crystal, space group, system, functional, remark, result
Mg3ZnS4, P-43m, "Zn-on-S antisite defect, in the growth that favours it most", r2SCAN with HSE06 band edges, further charges may be stable, defect formation energy at the valence band maximum (q = +3) -1.82 eV; defect formation energy at the valence band maximum (q = +2) -1.20 eV; defect formation energy at the valence band maximum (q = +1) 1.19 eV; defect formation energy at the valence band maximum (q = 0) 3.93 eV; defect formation energy at the valence band maximum (q = -1) 7.70 eV; defect formation energy at the valence band maximum (q = -2) 12.25 eV
MgHf3N4(110) surface, Pm-3m, "terminated by a half-occupied layer of Hf2N2, with MgHfN2 beneath", r²SCAN, -, surface energy 2.40 J m-2
InS, R3m, H in an interstitial position, r2SCAN+rVV10 with HSE06 band edges, -, transition level (1+/1−) above E_v 1.14 eV; transition level (1+/1−) below E_c 0.52 eV
BiPaS4, C2/m, -, r2SCAN+rVV10, -, energy above hull (E_hull) 37 meV/atom; cohesive energy per atom 4.81 eV/atom; ρ_calc 5.77 g/cm3; SOC-corrected formation energy -1.139 eV/atom
ZnAl2Se4, I-4, Al-on-Zn antisite defect, r2SCAN with HSE06 band edges, further charges may be stable, transition level (1+/1−) above E_v 3.09 eV; transition level (1+/1−) below E_c 0.21 eV
Sr2GeO4, Fddd, Al on the Ge site, HSE06, -, donor level (1+/0) above E_v 0.79 eV; donor level (1+/0) below E_c 4.44 eV; acceptor level (0/1−) above E_v 1.41 eV; acceptor level (0/1−) below E_c 3.83 eV
ZnZrNb2O8, P2, vanadium on the Zr site, HSE06, -, donor level (1+/0) above E_v 1.84 eV; donor level (1+/0) below E_c 3.01 eV; acceptor level (0/1−) above E_v 2.52 eV; acceptor level (0/1−) below E_c 2.33 eV; double acceptor level (1−/2−) above E_v 4.17 eV; double acceptor level (1−/2−) below E_c 0.69 eV
ScTaO4, Pnc2, "native Sc interstitial, in the growth that favours it most", r2SCAN with HSE06 band edges, further charges may be stable, defect formation energy at the valence band maximum (q = +3) -8.96 eV; defect formation energy at the valence band maximum (q = +2) -4.68 eV; defect formation energy at the valence band maximum (q = +1) -0.10 eV